Computed values

At the PBEsol ΔSCF on r2SCAN+rVV10 geometries level, an S atom (bonded to 2 O, and to Ti of the surface) of intact adsorbed SO2 on bare TiN(100) (coverage 0.86 per nm²) (remark: not checked against measurements) shows a XPS chemical shift of S 2p3/2 vs. S bonded to 2 O in SO2(g) (adsorbate-free surface work function added) of -7.16 eV.